WSSe, 2D slab, two layers, turned 180°, S over a hollow by r²SCAN+rVV10 (remark: doubtful) → ionization potential 4.56 eV
GaSe, 2D slab by LAK → ionization potential 6.17 eV